Formula	Space group	Case	Theory	Remark	Result
CdAlSbTe	R3m	point defect Va_Te, in the growth that favours it most	r2SCAN+rVV10 with HSE06 band edges	further charges may be stable	formation energy with Fermi level in mid gap 1.44 eV
Zr2SeS3	C2/m	point defect Cl_S, site 4i at 0.37 0 0.05, in the growth that favours it most	r2SCAN+rVV10 with HSE06 band edges	-	formation energy with Fermi level in mid gap -0.40 eV
cubic yttria	-	(Ge_Y + Ge_Y) complex	HSE06	-	binding energy (positive if they attract) (Fermi level at the host's own trapped hole's level) 0.41 eV; binding energy (positive if they attract) (Fermi level at mid-gap) 0.41 eV; binding energy (positive if they attract) (between neutral defects) 2.25 eV
hexagonal tantalum disilicide	-	(10-10) slab, top layer a half-occupied layer of Ta, then 2 Si	r2SCAN	-	surface energy 2.40 J/m²
antiperovskite Sr3GeO	Pnma	point defect N_Ge	r2SCAN+rVV10 with HSE06 band edges	-	transition level above valence band (+1/0) 0.36 eV; transition level below conduction band (+1/0) 0.37 eV
CsNa8B21O36	I-4	point defect Si_B, site 8g at 0.12 0.77 0.17, in the growth that favours it most	r2SCAN with HSE06 band edges	-	formation energy with Fermi level in mid gap -0.19 eV
AgAlSiSe4	I-4	point defect Ti_Al	r2SCAN+rVV10 with HSE06 band edges	-	zero phonon line (electron capture at charge +1) 1.91 eV; relaxation energy (electron capture at charge +1) 0.15 eV; mean phonon energy (electron capture at charge +1) 38 meV; lower bound on the Huang Rhys factor (electron capture at charge +1) 4.1; classical barrier to nonradiative capture (electron capture at charge +1) 4.99 eV; emission peak if radiative (electron capture at charge +1) 1.76 eV
spinel magnesium indium oxide	Fd-3m	(311) slab, top layer a half-occupied layer of In, then 3 O, from the bulk band edges	HSE06	-	ionization energy 7.19 eV
SrLaMgTaO6	Pc	point defect F_O, site 2a at 0.0 0.48 0.79	r2SCAN with HSE06 band edges	further charges may be stable	zero phonon line (hole capture at charge 0) 4.90 eV; relaxation energy (hole capture at charge 0) 1.13 eV; mean phonon energy (hole capture at charge 0) 66 meV; lower bound on the Huang Rhys factor (hole capture at charge 0) 17.0; classical barrier to nonradiative capture (hole capture at charge 0) 3.14 eV; emission peak if radiative (hole capture at charge 0) 3.77 eV
half-Heusler MnNiSb	F-43m	(110) slab, top layer MnNiSb, then MnNiSb	r2SCAN	-	moment within spheres of topmost atoms (Mn) 4.03 μB
Mg2Ga2S5	P-3m1	(0001) surface, ending in S over Ga	r2SCAN+rVV10	-	surface energy 0.13 J/m²
STO	P4mm	point defect La_Sr	r2SCAN with HSE06 band edges	By its imaginary polar vibration the perfect crystal would distort at 0 K, and these numbers are for the undistorted form	transition level above valence band (+1/0) 3.36 eV; transition level below conduction band (+1/0) 0.00 eV
KSn2Br5	I4/mcm	(001) slab, top layer a half-occupied layer of K, then 2 Br	r2SCAN+rVV10	-	outer atoms move out from slab middle (K) -0.46 Å
Zn2WO4	C2/c	Zn vacancy, in the growth that favours it most	r2SCAN with HSE06 band edges	-	formation energy with Fermi level at valence band top (charge 0) 1.00 eV; formation energy with Fermi level at valence band top (charge -1) 1.95 eV; formation energy with Fermi level at valence band top (charge -2) 3.00 eV
ScInS3	Cmc21	Sc vacancy	r2SCAN+rVV10 with HSE06 band edges	further charges may be stable	emission width at 300 K (electron capture at charge -2) 0.36 eV
HgGa4As4Se	R3m	-	r2SCAN+rVV10 with HSE06 band edges	-	p type limit above valence band 0.53 eV; n type limit below conduction band 0.06 eV
ScAlN2	Pmc2_1	point defect N_i	r2SCAN with HSE06 band edges	-	transition level above valence band (+2/+1) 0.66 eV; transition level below conduction band (+2/+1) 3.57 eV; transition level above valence band (+1/0) 1.08 eV; transition level below conduction band (+1/0) 3.14 eV; transition level above valence band (0/-1) 1.79 eV; transition level below conduction band (0/-1) 2.44 eV
Cd3ZnO4	Pmn21	Li on Cd's site, site 4b at 0.25 0.33 0.5	HSE06	further charges may be stable	transition level above valence band (+1/-1) 0.24 eV; transition level below conduction band (+1/-1) 1.06 eV
Li6Ho(BO3)3	P2_1/c	self-trapped hole polaron	r2SCAN	-	trapping energy 0.93 eV; level above valence band 2.67 eV; distortion energy 1.74 eV
double perovskite Sr2NdTaO6	-	point defect Nd_Sr, in the growth that favours it most	r2SCAN with HSE06 band edges	further charges may be stable	formation energy with Fermi level in mid gap -1.20 eV
Cu2CdSnTe2Se2	Fmm2	(010) surface, ending in CdSnSe2 over Cu2Te2 and, on the other side, ending in Cu2Te2 over CdSnSe2	r2SCAN+rVV10	-	mean surface energy 0.49 J/m²; mean tensile surface stress averaged over directions 0.9 N/m
orthorhombic molybdenum(VI) oxide	-	point defect Cl_O, site 4c at 0.23 0.25 0.03	HSE06	further charges may be stable	zero phonon line (hole capture at charge 0) 2.39 eV; relaxation energy (hole capture at charge 0) 0.72 eV; mean phonon energy (hole capture at charge 0) 84 meV; lower bound on the Huang Rhys factor (hole capture at charge 0) 8.5; classical barrier to nonradiative capture (hole capture at charge 0) 0.97 eV; emission peak if radiative (hole capture at charge 0) 1.67 eV
Ag2BeGeS4	I-4	interstitial H, in the growth that favours it most	r2SCAN with HSE06 band edges	-	formation energy with Fermi level at valence band top (charge +1) 0.28 eV; formation energy with Fermi level at valence band top (charge -1) 3.82 eV
rock-salt potassium fluoride	-	neutral point defect Va_F, neutral charge state, unpaired electrons: 1	CCSD(T) embedded in RPA+	not checked against measurements	formation energy (against half a free F2 molecule) 6.77 eV
Lu5GaS9	P-1	point defect Va_S, site 2i at 0.09 0.98 0.81	r2SCAN with HSE06 band edges	further charges may be stable	transition level above valence band (+2/+1) 1.77 eV; transition level below conduction band (+2/+1) 0.98 eV; transition level above valence band (+1/0) 2.46 eV; transition level below conduction band (+1/0) 0.30 eV
olivine Mn2GeS4	-	(121) slab, top layer S, then 2 S	r2SCAN	-	outer atoms move out from slab middle (S) -0.04 Å
Ba4Sb6O19	I23	point defect C_O, site 24f at 0.02 0.29 0.66, in the growth that favours it most	r2SCAN with HSE06 band edges	-	formation energy with Fermi level at valence band top (charge +4) 3.71 eV; formation energy with Fermi level at valence band top (charge +3) 4.14 eV; formation energy with Fermi level at valence band top (charge +2) 4.03 eV; formation energy with Fermi level at valence band top (charge +1) 5.47 eV; formation energy with Fermi level at valence band top (charge -1) 8.69 eV; formation energy with Fermi level at valence band top (charge -2) 12.00 eV
GeSe0.5S1.5	Fdd2	random alloy	r2SCAN+rVV10	-	volume 26.3 Å³ per atom
Hg2GeSiAs4	I-4	Co on Ge's site, in the growth that favours it most	r2SCAN+rVV10 with HSE06 band edges	further charges may be stable	formation energy with Fermi level at valence band top (charge -1) 1.96 eV; formation energy with Fermi level at valence band top (charge -2) 2.35 eV
Ba2SiTe2S2	P2_1/m	(001) slab, top layer Ba, then Te	r2SCAN+rVV10	-	tensile surface stress averaged over directions 0.3 N/m
arsenopyrite-type RuSbTe	P2_1/c	point defect Va_Te, in the growth that favours it most	r2SCAN with HSE06 band edges	further charges may be stable	formation energy with Fermi level in mid gap 3.12 eV
InAlN2	Pna2_1	point defect Mg_In, in equilibrium with the phases into which the crystal would decompose	r2SCAN with HSE06 band edges	further charges may be stable	formation energy with Fermi level at valence band top (charge +1) 2.66 eV; formation energy with Fermi level at valence band top (charge 0) 1.75 eV; formation energy with Fermi level at valence band top (charge -1) 2.38 eV